{"formula": "layered hexagonal MgMoN2", "case": "Fe replacing Mo, 1 in every 8 substituted", "xc": "DFT-HSE06", "remark": "doubtful: the moment doesn't fit the electron count, so bands are partly filled on this k-mesh", "total magnetic moment per cell [μB]": 2.125, "maximum local spin moment [μB]": 3.513}
{"formula": "Sr4CaTe5", "sg": "I4/mmm", "xc": "DFT-r2SCAN", "atomic volume [A^3/atom]": 36.7}
{"formula": "Fe2CoNi9", "sg": "P4/mmm", "case": "Mn substituting for Co, 1 in 4", "xc": "r2SCAN+rVV10", "substitution energy E_sub [eV]": -1.07}
{"formula": "SnPbS2", "sg": "Pmmm", "case": "neutral S monovacancy (next to 6 Sn), 24-atom supercell, elemental reference states", "xc": "DFT-PBEsol", "formation energy E_f [eV]": 2.06}
{"formula": "In3AlAs2Sb2", "sg": "P1", "case": "neutral As monovacancy (next to 2 Al and 2 In), periodic cell with 32 atoms", "xc": "DFT-HSE06", "theoretical widest DOS gap near the Fermi level EF [eV]": 0.250, "theoretical E_gap (HOMO-LUMO) [eV]": 0.000}
{"formula": "CaAuSb(11-20) surface", "sg": "P6_3mc", "case": "9.3 Å thick layer", "xc": "AM05", "theoretical band gap [eV]": 0.24}
{"formula": "YGeBi(001) surface", "sg": "Cmcm", "case": "8.3 Å thick layer", "xc": "HISS", "E_vac − EF [eV]": 3.75}
{"formula": "Ba2Rh(10-10) surface", "sg": "P-3m1", "case": "15.4 Å thick layer", "xc": "DFT-r2SCAN", "average nearest-neighbor distance ⟨dNN⟩ [Å]": 2.886, "slab thickness between the outermost nuclei [Å]": 14.10, "minimum atomic pair distance r_min [Å]": 2.757}